DFT results

When a Ga atom (with a share of the trapped electrons; neighbours O at 1.92, 1.93 and 1.96 Å; nearest metal Ga at 2.39 Å; 3.39 Å from the defect) at interstitial H (charge -1; as a hydroxyl; nearest metals Ga at 2.5 Å, Ga at 2.5 Å, Ga at 2.5 Å, Zn at 2.6 Å and Ga at 3.2 Å) in a-GaZnO (Ga:Zn = 5:1) is calculated with LAK ΔSCF on r2SCAN geometries (remark: not checked against measurements; a learned potential made the glass; metals trap two of the electrons; without the cell's charged background, about 0.2 eV higher per unit of positive charge), the core-level Ga 2p binding-energy shift (relative to its element's mean in the defect-free film) is -0.16 eV.

When the Na_Zn–N_O center in wurtzite ZnO (charge +2, spin 1, about C1 symmetry, nucleus: N with 1 O at 1.25 Å, 2 Zn at 2.08 to 2.10 Å and 1 Na at 2.77 Å, part of the defect and with the most spin) is calculated with r2SCAN on HSE06 geometries (remark: in a test radical the isotropic part was over 25% off the all-electron value), the isotropic ¹⁴N hyperfine coupling a is 35.8 MHz and the axial ¹⁴N hyperfine coupling b (A∥ = a + 2b) is -16.5 MHz.

When WF6(g) + 2 NH3(g) → W(s) + N2(g) + 6 HF(g) is calculated with optB88-vdW//rev-vdW-DF2 (remark: this method missed its lab check, putting depositions too far uphill), the electronic reaction energy is 4.78 eV, the reaction free energy with each gas at 1 bar (200 °C) is 1.87 eV, the reaction free energy with each gas at 1 bar (300 °C) is 1.32 eV and the reaction free energy with each gas at 1 bar (400 °C) is 0.76 eV.

When charge-compensated Er-doped tetragonal HfO2 (P42/nmc) with Er on 6.25% of cation sites and vacancies on 1.56% of O sites (epitaxially strained to the (111) plane of the polar phase at +2% biaxial strain, in its own lowest-energy orientation, single Hf30Er2O63 SQS) is calculated with HSE06 on r2SCAN+rVV10 geometries (remark: not checked against measurements; the tetragonal cell is distorted, and is tetragonal only on average; 4f levels left out), the highest filled level relative to the polar Pca21 film's (aligned at the anions) is -0.04 eV and the lowest empty level relative to the polar Pca21 film's (aligned at the anions) is 0.87 eV.